Simulation summary

When an O atom (neighbours Zn at 1.87 Å (which has 4 O), Zn at 1.97 Å (4 O), In at 2.06 Å (5 O); 2.54 Å from the defect) at interstitial H (charge 0; as H on metal; nearest metals Zn at 1.7 Å, In at 2.2 Å, Zn at 2.5 Å, Ga at 2.8 Å and In at 3.1 Å) in amorphous InGaZnO4 with a low mass density of 5.24 g cm⁻³ is calculated with HSE06 on r2SCAN geometries (remark: a learned potential made the glass; the structure isn't a minimum in HSE06; this form is never the stable one in HSE06), the net s spin on the atom (in its PAW sphere) is 0.004 electrons and the net p spin on the atom (in its PAW sphere) is 0.088 electrons.